Calculated properties

crystal  space group  functional  remark  bulk-to-shear modulus ratio  speed of sound (longitudinal) [km s⁻¹]  shear sound velocity [km s⁻¹]  average sound speed v_avg [km s⁻¹]  Θ_D [K]  minimum phonon thermal conductivity [W/(m·K)]  experiment
Pd4La2GeP3  P4mm, #99  r²SCAN  metallic, and in good metals electrons carry most of the heat  2.29  5.01  2.63  2.94  334  0.83  -
strontium aluminosilicate  P-3c1, #165  r²SCAN  -  2.21  7.13  3.79  4.23  527  1.4  -
WPd4Pt4  I4/mmm  r²SCAN  metallic, and in good metals electrons carry most of the heat  3.00  4.49  2.16  2.43  292  0.80  -
Ba2Yb(BO3)2Cl  P21/m  r²SCAN  -  2.28  4.80  2.53  2.83  336  0.87  -
K2LiBP2O8  P21/c  r²SCAN  -  1.68  6.12  3.53  3.91  497  1.3  -
RhAlLa2O6  Fm-3m, #225  r²SCAN  -  2.17  6.82  3.65  4.07  536  1.5  -
Bi2Ba7SbO2  I4/mmm, #139  r²SCAN+rVV10  metallic, and in good metals electrons carry most of the heat  1.96  3.24  1.79  1.99  182  0.36  -
Ru3GdB2  P6/mmm, #191  r²SCAN  metallic, and in good metals electrons carry most of the heat  2.30  5.98  3.14  3.51  443  1.2  -
Ni9Ti2Si  P4/mmm, #123  r²SCAN  metallic, and in good metals electrons carry most of the heat  1.99  6.74  3.70  4.12  551  1.6  -
Sc3Ag2Al7  R-3m  r²SCAN  metallic, and in good metals electrons carry most of the heat  1.51  6.64  3.94  4.36  497  1.2  -
AlPdNiZr  P-3m1, #164  r²SCAN  metallic, and in good metals electrons carry most of the heat  2.82  5.59  2.75  3.08  366  0.98  -
Al3InZn4Sr2  P-4m2, #115  r²SCAN  metallic, and in good metals electrons carry most of the heat  1.65  4.58  2.65  2.94  316  0.71  -
Ga3CoNb2  P6_3/mmc, #194  r²SCAN  metallic, and in good metals electrons carry most of the heat  1.65  6.03  3.49  3.87  472  1.2  -
Ba2PtZn6Al  R-3m  r²SCAN  metallic, and in good metals electrons carry most of the heat  3.09  3.60  1.71  1.92  203  0.49  -
ZnPtCoHf  F-43m, #216  r²SCAN  metallic, and in good metals electrons carry most of the heat  2.80  4.35  2.14  2.40  289  0.78  -
GdPd2In  Fm-3m  r²SCAN  metallic, and in good metals electrons carry most of the heat  4.07  3.77  1.62  1.83  202  0.54  -
cadmium monosulfide  R3m, #160  r²SCAN+rVV10  -  3.95  4.19  1.82  2.06  210  0.51  CdS (hexagonal, class 6mm, P63mc): transverse speed of sound 1800 m/s (piezoelectrically stiffened shear mode v4D); CdS (wurtzite, P63mc): longitudinal speed of sound 4.24 km/s, Debye temperature 215 K (calorimetric, low-temperature limit)
HfCu2Se3  P2_1/m, #11  r²SCAN+rVV10  -  1.80  2.88  1.63  1.81  194  0.44  -
Ta6Nb5Ir  Immm  r²SCAN  metallic, and in good metals electrons carry most of the heat  3.43  4.56  2.09  2.35  270  0.72  -
aluminum orthoarsenate  I4_1md, #109  r²SCAN  -  1.53  9.23  5.46  6.04  866  2.6  -
Ba3SrMg2Si4O14  Cm  r²SCAN  -  2.04  6.05  3.29  3.67  445  1.2  -
Ta4GeP  P4/mcc, #124  r²SCAN  metallic, and in good metals electrons carry most of the heat  2.17  5.05  2.70  3.01  356  0.91  -
Pt5Pd  Cmmm, #65  r²SCAN  metallic, and in good metals electrons carry most of the heat  4.75  4.05  1.64  1.86  222  0.66  -
VCl3  P-1  r²SCAN+U+rVV10  -  1.66  3.65  2.11  2.34  245  0.54  -
Pt5AuZn4  P4/mmm  r²SCAN  metallic, and in good metals electrons carry most of the heat  3.35  4.13  1.91  2.15  262  0.74  -
FeNa2Cl4  Pbam, #55  r²SCAN+U  -  2.15  4.39  2.35  2.63  279  0.64  -
Fe4SrO8  P-1, #2  r²SCAN+U  -  1.94  6.01  3.33  3.70  459  1.2  -
Ga2Mg3  P4/mbm, #127  r²SCAN  metallic, and in good metals electrons carry most of the heat  2.19  4.85  2.58  2.89  318  0.76  -
SrBa2Sb2  P-3m1, #164  r²SCAN+rVV10  -  2.35  3.12  1.63  1.82  156  0.29  -
GaIn15Mg4  P4/mmm, #123  r²SCAN  metallic, and in good metals electrons carry most of the heat  4.63  3.00  1.23  1.39  143  0.36  -
TiVNi6  P-6m2  r²SCAN  metallic, and in good metals electrons carry most of the heat  2.28  6.49  3.41  3.82  509  1.5  -
Ba3In2Ge2  Immm  r²SCAN  metallic, and in good metals electrons carry most of the heat  1.61  3.41  1.99  2.21  202  0.39  -